Simulation summary

According to r²SCAN, a neutral Mg vacancy in MgZn3O4 (space group Pmn21) (Mg-rich) has a formation energy of 8.7 eV.
At the r²SCAN level, a randomly mixed alloy of TaxW1−xB (x = 0.233) (space group No. 63) shows an E_f of -0.5 eV atom⁻¹.
At the r²SCAN level, a neutral O vacancy in Rb2SnSi3O9 (space group P63/m) (site 12i at 0.03 0.78 0.61, O-rich) shows a defect formation energy (no ionic relaxation) of 5.93 eV and a change in total magnetization of 0.0 Bohr magnetons.
According to HSE06, Cl diffusing interstitially in elemental silicon (diamond-cubic, q=+1) (remark: The program warned of excitonic_instability at the lowest form or on the highest hop, so an electronic state may not be the lowest; At the highest saddle the closed shell isn't the lowest electronic state; not checked against measurements) has a three-dimensional diffusion barrier of 2.34 eV.
According to r²SCAN with HSE06 band edges, Sn_Bi in bismuth silicon oxide (space group No. 197) (growth conditions most conducive to defect formation) has a defect formation energy at mid-gap of 1.49 eV.
According to RPA+ on HSE06's orbitals, F migration by the vacancy mechanism in HfO2 (polar orthorhombic, on O's site, paired with a vacancy of O, charge +3) (remark: The guest and the vacancy have formal charges of one sign, so they may repel, and be kept together only by the definition; this method missed its lab check) has a diffusion barrier along [0 0 1] of 0.63 eV.
According to r²SCAN, the filled skutterudite TbFe4P12(100) surface (terminated by 4 P, with 4 Fe beneath) has a workfunction of 4.9 eV.
According to r²SCAN with HSE06 band edges, interstitial O in Al2Si2O7 (space group C2/c) (in the growth that favours it most) has a defect formation energy at mid-gap of 2.72 eV.
At the HSE06 level, the Nb2Rh2GaSb(101) surface (space group No. 122) (terminated by a half layer of Rh, with NbSb, Rh and NbGa beneath, from the bulk band edges) shows a VBM depth below vacuum of 4.5 eV.
At the r²SCAN with HSE06 band edges level, Dy on Li's site in Li3DySb2 (space group P-3m1) (site 1a at 0 0 0, in the growth that favours it most) (remark: further charges may be stable) shows a defect formation energy at mid-gap of 0.62 eV.
According to r²SCAN, the ThCr2Si2-type BaRu2As2(001) surface (space group No. 139) (terminated by a half layer of Ba, with As beneath) has an E_surf of 0.7 J/m^2.
At the r²SCAN level, Ga on Zr's site next to Si on Zr's site in monoclinic ZrO2 (space group P21/c) (remark: some electrons of Ga_Zr–Si_Zr(-3) may be the host's own; the host may rearrange around Ga_Zr–Si_Zr(-3)) shows a metastable charge-state transition level (2−/3−) referenced to the VBM of 4.35 eV.